We ran r²SCAN+rVV10 on diamond(111), with one H on each top C atom, after replacing 18.3 H per nm² by Cl (periodic surface cell, 0.88 nm² in area) (remark: a rebuilt layer, which a real surface needn't reach; from a provisional projection) and found that its average Cl–C ICOHP of added Cl bonded to 1 C is -7.21 eV and its mean BO(Cl–C) by ICOBI, added Cl bonded to 1 C is 0.91.